Computed values

monoclinic (P21/c) HfO2 with La on 3.12% of the cation sites and F on 1.56% of the anion sites, stress-free, one quasi-random Hf31LaO63F cell by r2SCAN+rVV10 => ECN(F) 2.8, average bond length l_av of F 2.187 Å